Simulation summary

## Hf3ZrC3P (Pmmm)
MACE-MPA-0 (machine-learned potential) results
remark: without LO-TO splitting
maximum zone-center phonon frequency (no LO-TO splitting): 560 cm⁻¹